Formula  Symmetry  Theory  Remark  Lowest optical phonon at the zone centre (negative if imaginary) [cm⁻¹]
ordered In₀.₈Al₀.₂P₀.₄Sb₀.₆  Cm, #8  DFT (PBEsol)  -  34.34
Al₂VO₅  Cmcm, #63  MACE-MPA-0 (machine-learned potential)  -  142.8
ScAu₈Ag₂  C2/m, #12  PET-MAD-S 1.6 (machine-learned potential)  -  51.49
Ta₄Au  Fmmm, #69  DFT (PBEsol)  -  30.49
ZrTiFe2  P4/mmm  PET-OMat-S (machine-learned potential)  -  120.7
InGaAlAs3  P3m1  PET-MAD-S 1.6 (machine-learned potential)  -  48.42
Pb2HfRuO6  I4/m  DFT (PBEsol)  -  -60.31
AgInSn₂  P4/mmm, #123  DFT (PBEsol)  -  39.97
ordered Si₁.₅Ge₀.₅C  Pmn2₁, #31  PET-MAD-S 1.6 (machine-learned potential)  -  111.9
Nb2AuC  R3m  PET-OMat-S (machine-learned potential)  -  83.74
TiVMoCo  F-43m, #216  MACE-MPA-0 (machine-learned potential)  -  159.6
Cu₆Zn₅Al  Cmmm, #65  DFT (PBEsol)  -  31.46
Ba₃Ag₄Sn₂  C2/m, #12  r2SCAN meta-GGA  -  38.45
KNaC2  Pnma  DFT (PBEsol)  -  78.47
HfTa₄Nb₅  P4/mmm, #123  PET-OMat-S (machine-learned potential)  -  19.27
SrGaP  Pnma, #62  SevenNet-l3i5 (machine-learned potential)  -  59.63
Ti2TaMo2  R-3m  DFT-LDA  -  157.4
Cs2SbOF5  I4mm  DFT (PBEsol)  -  28.02
SrPt₂InSb  P2₁/m, #11  PET-OMat-S (machine-learned potential)  -  30.98
SrMoNiP2  I-4m2  r2SCAN meta-GGA  -  87.86
SrLaAuSTe2  Cmcm  DFT (PBEsol)  -  29.88
Pd₂ZnIn₂  P4/mbm, #127  PET-OMAD-S (machine-learned potential)  doubtful: it relaxed to a cell whose proportions differ from the given one's by over 8%  34.25
YAgS₂  P2/m, #10  SevenNet-0 (machine-learned potential)  -  28.55
Ru2RhCoAl4  R3m  SevenNet-0 (machine-learned potential)  -  82.64